Simulation summary

Calculations on Ra$_{2}$InO$_{3}$F [P4/nmm, No. 129] with r2SCAN yield an electron effective mass of 0.32 electron masses.
Calculations on MoBr$_{2}$Cl$_{3}$ [P$\bar{1}$, No. 2] with r2SCAN+U+rVV10 yield an electron effective mass of 2.50 electron masses.
With r2SCAN+rVV10, we obtain for CsRb$_{2}$SbCl$_{6}$ [R3, No. 146] an electron effective mass of 6.80 electron masses.
Calculations on BiAsTe$_{3}$ [P2$_{1}$/m, No. 11] with r2SCAN+rVV10 yield an electron effective mass of 0.24 electron masses.
Calculations on PbSbO$_{2}$I [Cmcm, No. 63] with r2SCAN yield an electron effective mass of 0.36 electron masses.
With r2SCAN+rVV10, we obtain for CsAg$_{3}$Se$_{2}$ [P$\bar{3}$m1, No. 164] an electron effective mass of 0.44 electron masses.
Calculations on HgWO$_{3}$F$_{2}$ [P2$_{1}$/m, No. 11] with r2SCAN yield an electron effective mass of 1.40 electron masses.
With r2SCAN+U, we obtain for Co2O3 [R-3] an electron effective mass of 1.80 electron masses.
Calculations on La$_{2}$AlN$_{3}$ [C2/c, No. 15] with r2SCAN yield an electron effective mass of 1.30 electron masses.
Calculations on Sr$_{4}$PbPt$_{4}$O$_{11}$ [P$\bar{1}$, No. 2] with r2SCAN yield an electron effective mass of 0.74 electron masses.
With r2SCAN, we obtain for SrAl$_{2}$SiO$_{3}$N$_{2}$ [P2$_{1}$2$_{1}$2$_{1}$, No. 19] an electron effective mass of 0.40 electron masses.
Calculations on RbNaMgP2O7 [Cmc21] with r2SCAN yield an electron effective mass of 0.57 electron masses.